First-principles data

- gaseous GaF2⁻, singlet, anion of: gallium difluoride: ωB97X-D3(BJ) Ga–F distance (center to ligand) 1.875 angstrom, θ_F-Ga-F 97 degrees
- addition WO2Cl2(g) + SiH4(g) → WH(O)(SiH3O)Cl2(g): PW6B95-D3(BJ)//ωB97X-D3(BJ) (remark: not checked against measurements) ΔH_rxn at 298 K -52.7 kJ mol⁻¹
- tetragonal (P42/nmc) Hf0.5Zr0.5O2 with Ti on 12.5% of the cation sites, stress-free, one quasi-random Hf14Zr14Ti4O64 cell: r²SCAN+rVV10 (remark: this method missed its lab check; the tetragonal cell is distorted, and is tetragonal only on average) energy referenced to the polar Pca21 structure 25.5 meV per formula unit
- a-InGaZnO4 functionalized with OH at 6.9 groups/nm², Si atom (in SiH2; bonded to 2 H, and to 2 O of the surface) of the adsorbed product of the step O-H* + O-SiH3* → (O)2SiH2* + H2 (earlier: SiH3(NiPr2) binds at O-H and loses NiPr2 as HNiPr2), coverage 0.86 per nm²: r²SCAN ΔSCF on r²SCAN+rVV10 geometries (remark: not checked against measurements; one small patch, and a learned potential made the glass; the surface is metastable, as it has a lower form; the product may have lower forms) Si 2p3/2 core-level shift with respect to gaseous SiH3(NiPr2) (its Si bound to 3 H and N) -0.37 eV, initial-state part of the Si 2p3/2 shift (relative to Si bonded to 3 H and N in gaseous SiH3(NiPr2)) 0.36 eV, final-state (screening) part of the Si 2p3/2 shift (relative to Si bonded to 3 H and N in gaseous SiH3(NiPr2)) -0.73 eV